DFT results

r²SCAN run on wurtzite-kesterite Ag2ZnSiS4 finished: mean atomic volume = 20.8 Å³/atom
GGA-PBEsol run on MnIr2Al4 (R-3m) finished: E_f = -0.71 eV atom⁻¹